Q: What does r2SCAN ΔSCF on r2SCAN+rVV10 geometries give for a C atom (in C8H25N4Ti; bonded to 3 H and N; one of 8 alike) of reacted Ti(NMe2)4 (turned into C8H25N4Ti (with H from the slab, on O)) on (0001) face of beta-Si3N4 bearing 6.0 OH and 6.0 NH species per square nanometre (0.67 nm⁻² coverage) (remark: its lab check passed, but had no case like this; the surface is metastable, as it has a lower form; other products may be lower)?
A: The C 1s core-level binding energy (CLBE, from the surface's pre-adsorption vacuum level, aligned to one measured peak) is 290.76 eV.